r2SCAN gives Zr6FeTe2 [P-62m] an enthalpy of formation of -0.55 eV/atom.
r2SCAN gives LuCr2Si2 [I4/mmm] (no spin) an enthalpy of formation of -0.31 eV/atom.
r2SCAN gives tetragonal chalcocite (Cu2S) an enthalpy of formation of -0.20 eV/atom. In experiments on Cu2S (chalcocite, P21/c), the formation enthalpy is -79.5 kJ/mol (298.15 K).
PBE0 gives LiMgBO3 [C2/c] an enthalpy of formation of -2.61 eV/atom.
r2SCAN gives LaTh2SiN5 [I4/mcm] an enthalpy of formation of -1.74 eV/atom.
r2SCAN+rVV10 gives CaSiAs2 [I-42d] an enthalpy of formation of -0.70 eV/atom.
r2SCAN gives Pb2LuSbO6 [R-3] an enthalpy of formation of -2.06 eV/atom.
r2SCAN+rVV10 gives RbGeI3 [Pna21] an enthalpy of formation of -0.88 eV/atom.
r2SCAN gives AuCd4 [P-3m1] an enthalpy of formation of -0.03 eV/atom.
PBE gives Li3Si [Cm] an enthalpy of formation of -0.21 eV/atom.
r2SCAN predicts that Pd3AsSe5 [P31m] has an enthalpy of formation of -0.29 eV/atom.
PBE gives KNa2BN2 [I4/mmm] an enthalpy of formation of -0.50 eV/atom.